We ran PET-OMAD-S (machine-learned potential) on IrPt2Al2 [P-3m1] (at 20 GPa) and found that its atomic volume is 14 Å³/atom.
We ran BLYP on Ca2CuAuN [P4/mmm] and found that its atomic volume is 20 Å³/atom.
When TiTaV2Ge2 [P4mm] is calculated with SevenNet-0 (machine-learned potential), the atomic volume is 15 Å³/atom.
When Mg6Ir2Au [P-3m1] is calculated with DFT (LDA), the atomic volume is 16 Å³/atom.
When CsNaLiTaS4 [I-4] (at 2 GPa) is calculated with DFT-r2SCAN, the atomic volume is 26 Å³/atom.
When ordered ZnS0.25Te0.75 [R3m] is calculated with DFT-PBEsol, the atomic volume is 26 Å³/atom.
We ran DFT (LDA) on LaInSc2Te2 [P4mm] and found that its atomic volume is 26 Å³/atom.
We ran N12 on Ti2WAl3 [Cmmm] and found that its atomic volume is 15 Å³/atom.
When NbWC [P3m1] is calculated with DFT (LDA), the atomic volume is 13 Å³/atom.
When GaAlN2 [R3m] (-0.5% uniaxial strain along [11-20]) is calculated with PET-OMat-S (machine-learned potential), the atomic volume is 11 Å³/atom.
When CaN2Cl2 [C2/m] (+2.4% biaxial strain in the (001) plane) is calculated with MACE-MPA-0+D3(BJ) (machine-learned potential), the atomic volume is 28 Å³/atom.
We ran DFT-r2SCAN on K2Na2ThS4 [C2/m] and found that its atomic volume is 30 Å³/atom.